crystal, space group, system, method, m_e* [mₑ]
yttrium gallium aluminum nitride (YGaAl₂N₄), "C2/m, monoclinic", on the lattice of YScAl2N4, LDA, 0.37